Simulation summary

Fe8TaHf3 (P3m1, No. 156) by r²SCAN -> theoretical density 11.27 g/cc, decomposition energy ΔE_d (compound minus competing phases) 16 meV/atom, cohesive energy 5.56 eV per atom, DOS at the Fermi level 0.57 per eV per atom
Rb5I4Br (P-6m2, No. 187) by r2SCAN+rVV10 -> net magnetization 0.00 μB per atom
ZnSiTe3 (Pcca, No. 54) by r2SCAN+rVV10 -> net magnetization 0.00 μB per atom
MgF2·3H2O (C2/m, No. 12) by G0W0@r2SCAN -> smallest direct quasiparticle gap from G0W0 on top of r2SCAN 10.34 eV, energy difference between the lowest direct and fundamental quasiparticle gaps (G₀W₀, r²SCAN starting point) 0.14 eV